DFT results

* Pb3ZnSn2S6 (C2/m): HISS+SOC calculated band gap 0.76 eV